{"compound": "hexagonal CuSn3Zr5", "space_group": "P6_3/mcm", "method": "DFT-PBEsol", "density of states within about 0.4 eV of the Fermi level [states/eV per atom]": 0.771}
{"compound": "orthorhombic ordered Ta0.5Nb0.5P", "space_group": "Pmm2", "system": "Pmm2 ordering, 25% unlike pairs", "method": "RPBE", "density of states within about 0.4 eV of the Fermi level [states/eV per atom]": 0.225}
{"compound": "orthorhombic GeLa", "space_group": "Cmcm", "method": "DFT-PBEsol", "density of states within about 0.4 eV of the Fermi level [states/eV per atom]": 0.844}
{"compound": "monoclinic ordered Zr0.25Ti0.75MoSi2", "space_group": "C2", "method": "DFT-PBE", "density of states within about 0.4 eV of the Fermi level [states/eV per atom]": 0.602}